r2SCAN+U run on monoclinic SrCoNpO₅ in C2/c finished: Co-projected spin moment magnitude from a calculation with spin-orbit coupling = 2.45 Bohr magnetons, Np-projected spin moment magnitude from a calculation with spin-orbit coupling = 0.98 Bohr magnetons, total m_s (with SOC) = 3.94 μB per formula unit
r2SCAN+rVV10 run on monoclinic Rb₃Y₂US₆ in C2/m finished: U-projected spin moment magnitude from a calculation with spin-orbit coupling = 2.45 Bohr magnetons, total m_s (with SOC) = 2.88 μB per formula unit
r2SCAN run on monoclinic CoPd₄Pt₃ in C2/m finished: Co-projected spin moment magnitude from a calculation with spin-orbit coupling = 2.30 Bohr magnetons, Pd-projected spin moment magnitude from a calculation with spin-orbit coupling = 0.33 Bohr magnetons, total m_s (with SOC) = 4.11 μB per formula unit
r2SCAN+rVV10 run on orthorhombic Fr₂NpO₃ in Cmc2₁ finished: Np-projected spin moment magnitude from a calculation with spin-orbit coupling = 2.17 Bohr magnetons
r2SCAN+rVV10 run on monoclinic Cs₂Li₂PaS₄ in C2/m finished: Pa-projected spin moment magnitude from a calculation with spin-orbit coupling = 0.85 Bohr magnetons
r2SCAN run on orthorhombic Ti₆IrPd₅ in Immm finished: Ti-projected spin moment magnitude from a calculation with spin-orbit coupling = 0.56 Bohr magnetons
r2SCAN run on orthorhombic Mn₂PdAu₃ in Cmmm finished: Mn-projected spin moment magnitude from a calculation with spin-orbit coupling = 4.27 Bohr magnetons
r2SCAN run on tetragonal Ra₂Mn₂OSe₂F₂ in I4/mmm finished: Mn-projected spin moment magnitude from a calculation with spin-orbit coupling = 4.06 Bohr magnetons
r2SCAN run on orthorhombic LaTi₂Sn in Cmcm finished: La-projected spin moment magnitude from a calculation with spin-orbit coupling = 0.24 Bohr magnetons, total m_s (with SOC) = 0.86 μB per formula unit
r2SCAN run on triclinic Ac₃PdO₆ in P1̄ finished: Pd-projected spin moment magnitude from a calculation with spin-orbit coupling = 0.39 Bohr magnetons
r2SCAN run on Fe2Pt3Au in P4/mmm finished: Fe-projected spin moment magnitude from a calculation with spin-orbit coupling = 3.31 Bohr magnetons, total m_s (with SOC) = 7.33 μB per formula unit
r2SCAN run on tetragonal K₂AuO₂ in I4/mmm finished: Au-projected spin moment magnitude from a calculation with spin-orbit coupling = 0.24 Bohr magnetons, O-projected spin moment magnitude from a calculation with spin-orbit coupling = 0.32 Bohr magnetons